First-principles data

At the DFT (r2SCAN) level, Ba6Sn2P (space group P21/c, monoclinic) shows a shear modulus of 8.8 GPa, a Young's modulus of 22.4 GPa, a Poisson ratio of 0.27, a density of 4.27 g/cm³, a hydrostatic bulk modulus of 16.4 GPa and a universal anisotropy index of 0.57. At the r2SCAN+U level, Mg2CrSbO6 (space group P21/m, monoclinic) shows a shear modulus of 101 GPa, a Young's modulus of 256 GPa, a Poisson ratio of 0.27, a density of 5.20 g/cm³, a hydrostatic bulk modulus of 185 GPa and a universal anisotropy index of 0.11. At the DFT (r2SCAN) level, CaPdSb (space group Pnma, orthorhombic) shows a shear modulus of 35.1 GPa, a Young's modulus of 91.5 GPa, a Poisson ratio of 0.30, a density of 6.56 g/cm³, a hydrostatic bulk modulus of 75.1 GPa and a universal anisotropy index of 0.22. According to r2SCAN+rVV10, BaAgTeF (space group P4/nmm) has a shear modulus of 18.4 GPa, a Young's modulus of 49.1 GPa, a Poisson ratio of 0.33, a density of 6.65 g/cm³, a hydrostatic bulk modulus of 47.4 GPa and a universal anisotropy index of 0.90. According to DFT (r2SCAN), MnRhGe (space group Ima2) has a shear modulus of 63.1 GPa, a Young's modulus of 167 GPa, a Poisson ratio of 0.32, a density of 8.68 g/cm³, a hydrostatic bulk modulus of 154 GPa and a universal anisotropy index of 0.23. At the r2SCAN+rVV10 level, Sr3TeSe2 (space group Immm, orthorhombic) shows a shear modulus of 27.8 GPa, a Young's modulus of 68.4 GPa, a Poisson ratio of 0.23, a density of 4.65 g/cm³, a hydrostatic bulk modulus of 42.5 GPa and a universal anisotropy index of 0.75. At the DFT (r2SCAN) level, La2MgCoAl (space group P4/mmm, tetragonal) shows a shear modulus of 22.9 GPa, a Young's modulus of 59.7 GPa, a Poisson ratio of 0.30, a density of 4.85 g/cm³, a hydrostatic bulk modulus of 50.1 GPa and a universal anisotropy index of 0.91. According to r2SCAN+rVV10, Ca6LaTe8 (space group Fm-3m, cubic) has a shear modulus of 17.2 GPa, a Young's modulus of 44.4 GPa, a Poisson ratio of 0.29, a density of 4.57 g/cm³, a hydrostatic bulk modulus of 35.4 GPa and a universal anisotropy index of 1.3. At the DFT (r2SCAN) level, RhIr2Pt (space group P4mm) shows a shear modulus of 170 GPa, a Young's modulus of 434 GPa, a Poisson ratio of 0.28, a density of 19.7 g/cm³, a hydrostatic bulk modulus of 322 GPa and a universal anisotropy index of 0.14. According to r2SCAN+rVV10, CrTeSe (space group P3m1, trigonal) has a shear modulus of 16.2 GPa, a Young's modulus of 42.7 GPa, a Poisson ratio of 0.32, a density of 6.14 g/cm³, a hydrostatic bulk modulus of 34.1 GPa and a universal anisotropy index of 2.0. At the DFT (r2SCAN) level, La3RuPd (space group P-1, triclinic) shows a shear modulus of 15.8 GPa, a Young's modulus of 42.3 GPa, a Poisson ratio of 0.34, a density of 7.25 g/cm³, a hydrostatic bulk modulus of 40.8 GPa and a universal anisotropy index of 1.1. According to DFT (r2SCAN), Mg13Ir3 (space group R-3c, rhombohedral) has a shear modulus of 28.7 GPa, a Young's modulus of 75.2 GPa, a Poisson ratio of 0.31, a density of 4.77 g/cm³, a hydrostatic bulk modulus of 65.4 GPa and a universal anisotropy index of 0.03.